ScNiIrGa4 [P4/mmm] by r2SCAN => net spin moment 0.00 μB per atom
BaPdP [P213, no. 198] by r2SCAN => net spin moment 0.00 μB per atom
o'-phosphoric anhydride [Pnma, no. 62] by r2SCAN+rVV10 => net spin moment 0.00 μB per atom
LiPdAs [P63/mmc, no. 194] by PBE => net spin moment 0.00 μB per atom